DFT results

LaAsO₃ (R3m, No. 160); r2SCAN; in-plane (ab) electron effective mass 1.2 m_e; electron effective mass along [001] 0.92 m_e
Ta₂Sr₂O₇ (Cmc2₁, No. 36); r2SCAN; me* along a 0.43 m_e; electron effective mass along [001] 1.7 m_e; electron mass parallel to the b-axis 3.2 m_e